First-principles data

## diffusion of H on interstitial sites along the (11-21) twin boundary in TaN of WC type
DFT-r2SCAN results
remark: not checked against measurements
segregation energy of the defect from the TaN lattice interior (negative = trapped at the boundary): -0.16 eV